Computed values

## Y₂TaNbO₈ (P2, No. 3), at 4 GPa
PBE0@PBE results
theoretical smallest direct gap: 6.609 eV

## WMo₂S₆ (Cm, No. 8), -1.5% [010] uniaxial strain
PBE+D3(BJ) results
theoretical smallest direct gap: 1.272 eV

## Ge₂ZrHfO₆ (Pmm2, No. 25)
PBEsol results
theoretical smallest direct gap: 1.897 eV

## HfZrO4 (P-4m2), +3% biaxial strain in the (100) plane
HSE06 results
theoretical smallest direct gap: 5.920 eV

## GeSSe, sheet, -1.6% biaxial strain in its plane
HSE06 results
remark: doubtful: the step to a band edge, which was taken from another method's bands, may not hold here
theoretical smallest direct gap: 1.428 eV

## Si6GeC5 (P31m), -1.5% uniaxial strain along [11-20]
r²SCAN results
theoretical smallest direct gap: 1.692 eV

## TiSi₄C₅ (R3m, No. 160)
GFN1-xTB (tight binding) results
theoretical smallest direct gap: 0.900 eV

## TeSnO₄ (Cmmm, No. 65)
PBE0@PBE results
theoretical smallest direct gap: 3.441 eV

## cubic potassium hexabromoselenate(IV)
HSE06@PBE results
theoretical smallest direct gap: 2.799 eV

## ZnSe (zinc monoselenide) (P6₃mc, No. 186), in the unit cell of ZnS
PBE results
theoretical smallest direct gap: 1.864 eV
measured: unstrained ZnSe (wurtzite, P63mc): band gap = 2.8 eV (0 K, direct)

## wurtzite gallium mononitride (P6₃mc, No. 186)
HSE06 results
theoretical smallest direct gap: 2.972 eV
measured: band gap = 3.5 eV (hexagonal, 0 K)

## SnSiO4 (C2)
MS2 results
theoretical smallest direct gap: 3.379 eV

## YScAlInN4 (Cm), +2.4% uniaxial strain along [001]
r²SCAN results
theoretical smallest direct gap: 2.123 eV

## SrTiO₃ (strontium titanium trioxide) (P4mm, No. 99)
GW (G₀W₀@PBE) results
theoretical smallest direct gap: 3.806 eV
measured: SrTiO3 (cubic perovskite, Pm-3m): smallest direct gap = 3.75 eV (Γ-Γ)

## RbSn2P3O12 (R-3), +0.8% uniaxial strain along [0001]
PBEsol results
theoretical smallest direct gap: 3.603 eV

## rhombohedral BaTiO3 (R3m), +2% uniaxial strain along [0001]
GW (G₀W₀@PBEsol) results
theoretical smallest direct gap: 4.910 eV
measured: unstrained BaTiO3 (tetragonal, P4mm): smallest direct gap = 3.05 eV (single crystal, 298 K, from k^2 extrapolation, optical absorption edge)

## GeZrO₄ (R-3m, No. 166), in the unit cell of HfZrO₄
PBEsol results
theoretical smallest direct gap: 1.611 eV

## NaBiTiSnO₆ (R3, No. 146), -1% [11-20] uniaxial strain
PBEsol results
theoretical smallest direct gap: 2.515 eV

## InGaSe₂ (R3m, No. 160)
PBE0@PBE results
remark: doubtful: the step to a band edge, which was taken from another method's bands, may not hold here
theoretical smallest direct gap: 1.230 eV

## Ga2AlBN4 (Pm), -1% biaxial strain in the (001) plane
GW (G₀W₀@PBE) results
theoretical smallest direct gap: 3.721 eV

## MgGaAlO4 (Imma), +2% biaxial strain in the (001) plane, other dimensions held
PBE results
theoretical smallest direct gap: 3.398 eV

## 4H-SiC (P63mc), -1% biaxial strain in the (11-20) plane
PBE0@PBE results
theoretical smallest direct gap: 5.094 eV
measured: unstrained SiC (cubic, F-43m): smallest direct gap = 6.0 eV (300 K)

## TlYS2 (R-3m)
PBEsol results
theoretical smallest direct gap: 2.317 eV

## MgZnF₄ (Cmmm, No. 65)
PBE results
theoretical smallest direct gap: 4.834 eV